## chain-C6(ad) → CCCC(ad) + C2(ad) on the Si termination of NiSi2(111), chain-C6: a chain of bare carbon atoms
RPBE//rev-vdW-DF2 results
remark: the surface itself rearranges
activation barrier relative to the adsorbed reactant: 1.79 eV

## HfO2 in Pca21, interstitial H, charge 0, spin 1/2, about C1 symmetry, nucleus: Hf with 7 O at 2.05 to 2.22 Å, 4.6 Å from the atom with the most spin
DFT-HSE06 results
remark: this charge is never the stable one; the electron may be partly the host's own
net spin within the atom's Voronoi cell: 0.014 electrons
l = 0 projected spin population in the atom's PAW sphere: 0.001 electrons
p-projected spin magnetization within the atom's PAW sphere: 0.001 electrons
integrated d spin density inside the atomic PAW sphere: 0.013 electrons

## methylated a-SiO2 representing SiOCH, with surface densities of 2.8 nm⁻² for Si-CH3 and 1.4 nm⁻² for OH, reaction O-H* + Ru(EtCp)2 → O-Ru(EtCp)* + EtCpH (Ru(EtCp)2 = bis(ethylcyclopentadienyl)ruthenium) at a full inhibitor layer of hexamethyldisilazane (bound by SiMe3(NHSiMe3) + H* → SiC3H9* + SiC3H11N; 0.7 per nm²), lateral cell area 1.45 nm², under 10 Pa of gas
transition-state theory on optB88-vdW//r2SCAN+rVV10 results
remark: not checked against measurements; one patch of a glass that a learned potential made; the slab may have a lower form; with estimated vibrations
log10 of the net rate per site in s⁻¹ at 150 °C, ignoring competing reactions: -21.0
log10 of the net rate per site in s⁻¹ at 250 °C, ignoring competing reactions: -16.3
log10 of the net rate per site in s⁻¹ at 350 °C, ignoring competing reactions: -13.0

## hydroxylated monoclinic ZrO2(-111), with 4.5 bridging OH per nm², reaction MoOCl4 → MoOCl3* + Cl*, 1.33 nm² cell
optB88-vdW//r2SCAN+rVV10 results
remark: r2SCAN+rVV10 missed its lab check on barriers
ETS relative to the separated reactants: -1.46 eV

## gaseous Hf(MeCp)(NMe2)2, name: bis(dimethylamido)(methylcyclopentadienyl)hafnium
ωB97M-V without VV10//ωB97X-D3(BJ) results
permanent electric dipole moment: 0.29 D

## a single Cu adatom on one layer of pseudomorphic W on Ru(0001)
r2SCAN+rVV10 results
remark: not checked against measurements; the added element's arrangement is assumed
minimum activation energy for surface diffusion by hopping: 0.088 eV

## α-GaN, oxygen at an interstitial site, charge -1, spin 1/2, about Cs symmetry, nucleus: N with 4 Ga at 1.91 to 2.00 Å, 2.55 Å from the atom with the most spin
r2SCAN on HSE06 geometries results
remark: this charge is never the stable one; in a test radical the isotropic part was over 25% off the all-electron value
isotropic hyperfine parameter A_iso of ¹⁴N: 28.9 MHz
¹⁴N anisotropic hyperfine constant b (A∥ = a + 2b): 5.01 MHz

## WSi2, step along [1-11] on the (110) surface, C11b structure, unreconstructed, one layer high, from the vicinal (3 2 -1) surface with terraces 9.8 Å wide, third lowest-energy edge termination in PBEsol at midway chemical potentials, whose least coordinated atom is W with 5 neighbours, with 1 fewer Si atom per period than the crystal and its terraces would have
RPBE on rescaled PBEsol geometries results
remark: such dipoles came out smaller than the few measured ones
step-induced dipole moment μ per edge repeat (μ > 0 lowers the work function): 0.344 D

## F on O's site in amorphous In-Ga-Zn oxide (In:Ga:Zn = 1:1:4), at an O site originally bonded to Ga at 1.84 Å, Ga at 1.88 Å, Zn at 2.02 Å, Zn at 2.25 Å, Fermi level at the conduction band minimum, against ½F2 and ½O2
DFT-r2SCAN results
remark: a learned potential made the glass; not checked against measurements; one site in one model; in a larger cell the conduction band may take its electrons; includes a lasting rearrangement of the glass
energy required to form the defect in charge state -1: 0.98 eV

## separation of S(OH)⁺ into S⁺ and OH fragments in vacuum
ωB97M-V//ωB97X-D3(BJ) results
remark: not checked against measurements
energy change on dissociation at 0 K: 4.33 eV

## Ti(NH3)Cl2* → Ti(HCl)(NH2)Cl* on N/Ti-terminated TiN(100)
rev-vdW-DF2 results
length of the breaking N-H bond in the transition state: 2.41 Å
dTS(Cl-H), forming bond: 1.30 Å
ν_imag of the transition state (magnitude, slab frozen): 223 cm^-1
net adsorbate charge at the transition state from Bader analysis: -0.09 e
ZPE difference between transition state and initial state: -0.16 eV

## Zn at the fcc Cu Σ5 (310)[001] symmetric tilt GB, solute concentration at the boundary of 1 atom/0.81 nm²
DFT-r2SCAN results
remark: not checked against measurements
surface binding energy of the solute relative to a substitutional site in bulk Cu, negative for binding, for the site inherited from the cleaved boundary: -0.25 eV

## low-density amorphous structure of InGaZnO4 at 5.24 grams per cubic centimetre, Zn atom (bonded to 4 O; 3.23 Å from the defect) at interstitial H (charge -1; as a hydroxyl; nearest metals Zn at 2.4 Å, Ga at 2.6 Å, In at 2.6 Å, In at 2.7 Å and Ga at 2.9 Å)
DFT-r2SCAN results
remark: such values missed their lab check; a learned potential made the glass; metals trap two of the electrons, and in HSE06 such forms are almost never as stable as charge +1
⁶⁷Zn C_Q: -12.9 MHz
EFG asymmetry parameter η: 0.78

## Si–O bond cleavage in Si(OSiH3)(OH)2-OSiH3 (a cluster model of SiO2) by NH3 in aqueous solution, plus 3 explicit H2O, etchant conc. 1 M, proceeding associatively on a path other than the lowest found
r2SCAN-D4/SMD//B3LYP-D4 results
remark: this method missed its lab check
Gibbs free energy of activation ΔG‡ at 25 °C for the greatest climb from the reactants or any previously reached minimum: 108.4 kJ mol⁻¹

## reaction MoO2F2(g) + 6 HCOOH(g) → Mo(s) + 6 CO2(g) + 3 H2(g) + 2 H2O(g) + 2 HF(g)
ωB97M(2) with measured sublimation enthalpies results
remark: the same calculation in ωB97M-V missed its lab check
heat of reaction at 298 K (ΔH): -1.21 eV

## bare hexagonal La2O3(0001), C atom (in C2H6N; bonded to 3 H and N) of the adsorbed product of the step SiMe3(NMe2) → SiMe3* + NMe2*, coverage 0.83 per nm²
r2SCAN ΔSCF on r2SCAN+rVV10 geometries results
remark: not checked against measurements; the product may have lower forms
initial-state contribution to the C 1s core-level shift relative to C bonded to 3 H and N in gas-phase SiMe3(NMe2): -0.13 eV

## an isolated pair of neutral Sc and Ti atoms, lowest electronic state found, head-on collision, by centre-of-mass energy
scalar-relativistic PBE0 results
remark: not checked against measurements
distance of closest approach r0 at E = 1000 eV: 0.4856 Å
distance of closest approach r0 at E = 3000 eV: 0.3246 Å

## a-SiCN:H (21 at.% H, Si46N32C26H28), reaction Si-C + H2O → Si-OH + H-C of one molecule with one Si-C bond, scissile bond of 1.92 Å chosen to give a low-energy transition structure, attacked Si center bearing 2 N and 2 C, departing C bearing 1 H and 3 Si, angled 84°, 111° and 113° from that bond
r2SCAN+rVV10 results
remark: not checked against measurements; the glass is a bond-switching model; this glass's gap and easiest reactions may be those of defects; counted from a lower form of the glass
E(pre-reaction complex) − E(empty glass) − E(free molecule): -0.03 eV

## Al–I bond scission in Al(Me-amd)I2* yielding Al(Me-amd)I* + I* on the Al/Co termination of CoAl(110), Me-amd: N,N'-dimethylacetamidinate
r2SCAN+rVV10//rev-vdW-DF2 results
remark: this method puts whole depositions too far uphill; an adsorbate has partly split; a bond is so stretched that an adsorbate may be little more than its pieces; the slab's lower magnetic state isn't used
reaction energy with each species adsorbed separately: -0.41 eV

## aqueous half-reaction [MoCl(OH)3(H2O)2] + e⁻ ⇌ [MoCl(OH)3(H2O)2]⁻
ωB97M-V/SMD//B3LYP-D4 with 12 explicit outer waters results
remark: the method's mean absolute error on like measurements is 0.19 V
standard redox potential (vs. SHE): -0.41 V

## wurtzite Al0.83Sc0.17N doped with 8.33% Gd on the cation sites, cell relaxed to zero stress, single Al36Sc8Gd4N48 SQS, all units switched together via the layered hexagonal phase
DFT (LDA) results
remark: not checked against measurements
polarization switching barrier: 126.2 meV per formula unit
energy of the switched state referenced to the as-built state, dopants staying on the same sites: 3.6 meV per formula unit

## gaseous BMe(OH2), name: aqua(methyl)boron
binary-encounter-Bethe (BEB) theory on Hartree-Fock orbitals with an ωB97M-V threshold results
remark: not checked against measurements
total ionization cross section at an incident electron energy of 10 eV: 0.114 Å²
total ionization cross section at an incident electron energy of 12 eV: 0.470 Å²
total ionization cross section at an incident electron energy of 15 eV: 1.06 Å²
total ionization cross section at an incident electron energy of 20 eV: 2.55 Å²
total ionization cross section at an incident electron energy of 30 eV: 4.91 Å²
total ionization cross section at an incident electron energy of 50 eV: 6.89 Å²

## Si(111), with one H on each top Si atom, etch step (*Si)GeCl3 + Cl(g) → *Si• + GeCl4(g) (Cl• breaking the last Ge-Si back bond, from the Ge side), 1.15 nm² cell
r2SCAN+rVV10 results
remark: the saddle covers only a later part of the step
germanium-chlorine distance in the transition-state geometry, for the bond that forms: 2.17 Å
r(Ge-Si) at the TS, bond broken: 2.79 Å
lower bound on the imaginary frequency of the first-order saddle point: 248 cm^-1

## bare NiSi(010), in the setting Pnma, whose b is the shortest axis, N atom (bonded to O, and to Si and Ni of the surface) of intact adsorbed NO, coverage 0.89 per nm²
r2SCAN on r2SCAN+rVV10 geometries results
remark: the thin slab distorts; the surface is metastable, as it has a lower form; at best metastable, as a reacted form is lower
Q_Bader of N (ground state): -0.93 e
final-state Bader charge of N, including the core-hole charge: -0.88 e
core-hole-induced increase in the adsorbate's Bader electron count (overestimates CT): 0.77